Simulation summary

According to r2SCAN on r2SCAN+rVV10 geometries, a surface Ir atom (bonded to H and 9 Ir; 0.1 Å above the adsorbate-free surface's top heavy atom) beside reacted Ru(EtCp)2 (split into C14H17Ru (on Ir) and H (on Ir)) on Ir(111) (clean surface) (coverage 0.98 × 10¹⁴ cm⁻²) (remark: other products may be lower) has a Bader atomic charge q(Ir) in the electronic ground state of -0.01 e and a Bader atomic charge q(Ir) in the core-hole final state, hole charge counted of -0.20 e.